First-principles data

Within vdW-DF3-opt1, CdPb3Se2STe (Cm) (on the lattice of CdHg3Se2STe) is found to have a calculated energy band gap of 0.53 eV.

orthorhombic intermetallic Zn2Al (Cmmm) was studied in vdW-DF-C09, where its calculated energy band gap equals 0.00 eV.